First-principles data

[GGA-PBEsol] Mg6 Pd2 Zn1 in P3̄m1, no. 164, (112̄0) surface, 4.6 Å film: surface energy = 0.83 J m⁻²
[AM05] As4 Ca4 Cs1 K1 Rb2 in I4mm, no. 107 (remark: doubtful: it includes the strain energy of another functional's geometry): ΔH_f = -0.93 eV/atom
[GGA-PBEsol] Al4 Fe1 Mn3 in P4/mmm, no. 123, neutral manganese vacancy (next to 8 Al and 6 Mn), 32-atom cell: N(E) within ~0.4 eV of E_F = 0.858 states/eV per atom, electron spin polarization in an energy window around E_F = -41.47 %, M_tot per cell = 23.38 Bohr magnetons, max. atomic spin moment m_s = 2.224 Bohr magnetons
[r²SCAN+SOC] V3Sn in P4/mmm, neutral Sn vacancy, 32-atom cell: N(E) within ~0.4 eV of E_F = 0.932 states/eV per atom
[HISS] Ba6 Ir1 Pt2 in R3̄, no. 148, yttrium substitutional on barium, 1 in 24: N(E) within ~0.4 eV of E_F = 0.553 states/eV per atom
[MACE-MPA-0 (machine-learned potential)] Y2PdGe in Amm2: lowest zone-center optical phonon frequency (negative if imaginary) = 93.18 cm-1
[r²SCAN] I1 O6 Rh1 Sr1 in P312, no. 149, neutral rhodium self-interstitial, 27-atom cell: greatest distance moved by any host atom = 0.665 angstrom
[BEEF-vdW] CoPdNi2 in P-6m2: magnetic moment per atom = 0.83 μB/atom
[GFN1-xTB (tight binding)] Si7C in Cm, B substituting for C (site 1 of 2), 16.7% B: N(E) within ~0.4 eV of E_F = 0.148 states/eV per atom
[HISS] Al3 Cu3 Ti2 in Pmmm, no. 47, mercury substitutional on aluminum (site 2 of 3), 1 in 12: N(E) within ~0.4 eV of E_F = 0.532 states/eV per atom
[HSE06] Ge2 La1 Mg1 Pt1 in I4̄m2, no. 119, neutral germanium vacancy, 25-atom cell, from the pure elements (remark: doubtful: it includes the strain energy of another functional's geometry): energy of formation = 1.44 eV
[r²SCAN-L] Mo1 S8 Ti2 W1 in Pmm2, no. 25, neutral sulfur vacancy (next to 2 Ti and 1 W), 24-atom cell: N(E) within ~0.4 eV of E_F = 0.449 states/eV per atom
[HSE06] Hf8Ni4As3P in Cm: N(E) within ~0.4 eV of E_F = 0.424 states/eV per atom, E_mix (ref. Hf₂NiP and Hf₂NiAs, both P21/m) = 1.939 meV atom⁻¹
[GGA-PBEsol] Ag4 Se5 Sn1 in I4/m, no. 87, (001) surface, 8.2 Å film: surface energy = 0.42 J m⁻²
[rev-vdW-DF2] Al2 Pd1 Pt1 Zr2 in P6̄m2, no. 187: N(E) within ~0.4 eV of E_F = 0.610 states/eV per atom
[GGA-PBEsol] Bi1 In9 Sn2 in P4/mmm, no. 123: N(E) within ~0.4 eV of E_F = 0.505 states/eV per atom
[SevenNet-0 (machine-learned potential)] CuSbS in Pnma: lowest zone-center optical phonon frequency (negative if imaginary) = 22.81 cm-1
[HSE06+D3] BeZnI4 in I222, Cd substituting for Zn, 1 in 8: lattice parameter a = 6.313 angstrom, unit-cell edge length b = 6.483 angstrom, cell parameter along the c axis = 11.61 angstrom, average bond length at the dopant site (4 nearest neighbors) = 2.792 angstrom, atomic volume change ΔΩ/Ω_0 = 0.922 %
[r²SCAN] Ag2 K2 Se4 Ti1 in C222, no. 21, neutral selenium antisite on the silver site (site 2 of 2), 36-atom cell: M_tot per cell = 1 Bohr magnetons, max. atomic spin moment m_s = 0.186 Bohr magnetons
[vdW-DF2] Cu5 Ru1 Ti6 in P4mm, no. 99, neutral titanium vacancy (site 6 of 6), 48-atom cell, from the pure elements (remark: doubtful: it includes the strain energy of another functional's geometry): energy of formation = 1.41 eV
[MS1] In2GaAl3P6 in P3m1, Pb substituting for In (site 1 of 2), 1 in 6: max. atomic spin moment m_s = 0.129 Bohr magnetons
[LDA] Al1 Ti2 Zn1 in P4/mmm, no. 123: N(E) within ~0.4 eV of E_F = 0.954 states/eV per atom
[WC] B4 Fe1 Hf1 in Cmmm, no. 65, (110) surface, 11.1 Å film: electron work function = 5.24 eV
[HSE06] Fe4 Mn1 Ni5 in P4/m, no. 83, (110) surface, 11.7 Å film: magnetic moment per atom = 2.02 μB/atom